First-principles data

Task: estimate the PBE0@PBE result for a 2D sheet of Li3AuH4O4 in Cm, monoclinic (1L) (remark: doubtful).
Answer: E_vac − E_CBM 2.0 eV

Task: estimate the HSE06+D3(BJ) result for a 2D sheet of 6H-CdI2 in P-3m1, trigonal (1L).
Answer: E_vac − E_CBM 3.5 eV